Simulation summary

[HSE06] PbHfN2 (P-3m1): band gap E_g of an isolated single layer at the HSE06 level = 1.75 eV
[HSE06] Tl2Ge5S6 (P21): band gap E_g of an isolated single layer at the HSE06 level = 0.95 eV
[HSE06] CaZnPbAs2 (R-3m): band gap E_g of an isolated single layer at the HSE06 level = 1.32 eV
[HSE06] BaPbI (R-3m): band gap E_g of an isolated single layer at the HSE06 level = 0.36 eV